DFT results

formula, system, method, remark, result
Si at the Σ5 (210)[001] symmetric tilt grain boundary in fcc Rh, "substituting for Rh, 1.24 solute atoms per nm²", LAK + Landauer transport, the same calculation in r2SCAN missed its lab check on pure metals' clean boundaries; may not be converged, impurity-induced excess boundary resistance (resistance × area) 0.082 fΩ m²; RA product 0.383 fΩ m²; electron reflection coefficient R (mean) 47.6 %; G/A (Landauer) 1.242 ×10¹⁵ S/m²
Cl on the Al site at the (101)[010] symmetric tilt grain boundary of θ-CuAl2, 4.34 solute atoms/nm², LAK + Landauer transport, the same calculation in r2SCAN missed its lab check on pure metals' clean boundaries; a lower structure of the clean boundary exists; may not be converged, impurity-induced excess boundary resistance (resistance × area) 0.39 fΩ m²; RA product 1.07 fΩ m²; electron reflection coefficient R (mean) 50.5 %; G/A (Landauer) 0.4736 ×10¹⁵ S/m²
interstitial O at the asymmetric 53° GB in hexagonal close-packed Ru with boundary planes (12 -10 -2 3)/(-4 -6 10 13), "site 65 of 161, sorted from most to least stable with an ML potential, 0.77 solute atoms nm⁻²", r2SCAN + Landauer transport, this method missed its lab check on pure metals' clean boundaries, impurity-induced excess boundary resistance (resistance × area) 0.069 fΩ m²; RA product 0.856 fΩ m²; average reflection probability of electrons arriving from the (12 -10 -2 3) grain 54.1 %; average reflection probability of electrons arriving from the (-4 -6 10 13) grain 61.0 %; G/A (Landauer) 0.6727 ×10¹⁵ S/m²
NiAl (CsCl prototype) with Al replaced by Mn at the Σ5 [001](310) STGB, 1.29 solute atoms/nm², r2SCAN + Landauer transport, this method missed its lab check on pure metals' clean boundaries; what a magnetic solute adds depends strongly on the functional; may not be converged, impurity-induced excess boundary resistance (resistance × area) 0.020 fΩ m²; RA product 0.594 fΩ m²; electron reflection coefficient R (mean) 37.3 %; G/A (Landauer) 0.6275 ×10¹⁵ S/m²